| compound | space group | functional | quadrupole coupling size (N) [MHz] | highest NQR line (N) [MHz] |
|---|---|---|---|---|
| Er3ONS2 | No. 12 | DFT-r2SCAN | 0.884 | 0.749 |